DFT results

According to r²SCAN, Rb$_2$Zr$_6$O$_6$N$_3$ (P6$_3$/mcm) has a magnetic moment per atom of 0.0 μB per atom.
At the r2SCAN+rVV10 level, indium mononitride (InN) (P4/nmm) shows a ΔE$_f$ of 0.5 eV atom⁻¹. In the lab, InN (P63mc) shows a formation enthalpy of -0.104 eV/atom (298 K).
According to r2SCAN+U, Cu$_6$Ge$_5$O$_{14}$(BO$_3$)F (P1) has a crystal density of 3.46 g/cm3 and a decomposition energy (negative if stable) of 73 meV/atom.
At the r2SCAN+rVV10 level, MgCuGaSn$_3$As$_6$ (P2$_1$) (element: Sn) shows a ¹¹⁹Sn Δδ$_{IS}$ (max − min over sites) of 0.01 mm/s and a quadrupolar splitting (QS) of tin-119 of 1.55 mm/s.